Within PBEsol, the (0001) surface of Ru2Co in P-3m1 (18.9 Å film) is found to have a calculated band gap of 0.00 eV.
A (010)-oriented film of RuSnSe (~9 Å thick, indexed on the ordered crystal's axes, outermost Se replaced by Te) was studied in MS1, where its calculated band gap equals 0.00 eV.
Within HSE06, the (001) surface of WV2O6 in P42/mnm (12.9 Å film) (remark: doubtful) is found to have a calculated band gap of 0.85 eV.
Within HSE06, Zr2VN2(110) in C2/m, No. 12 (4.1 Å thick) is found to have a calculated band gap of 0.00 eV.
Fe3Si in P63/mmc, No. 194 was studied in HSEsol, where its calculated band gap equals 0.00 eV. In experiments on Fe3Si (Fm-3m), the band gap is 0 eV (metallic, no gap).
Within HSE06, a (100)-oriented film of HfNb2Si2 (~10 Å thick, indexed on the ordered crystal's axes, outermost Nb replaced by Ta) is found to have a calculated band gap of 0.00 eV.
Within HSEsol, Nb2SiSSe in P3m1, No. 156 is found to have a calculated band gap of 0.00 eV.
Within r2SCAN+D3(BJ)+SOC, the (10-10) surface of Y4PdAg2Ga in R-3m (7.2 Å film) is found to have a calculated band gap of 0.00 eV.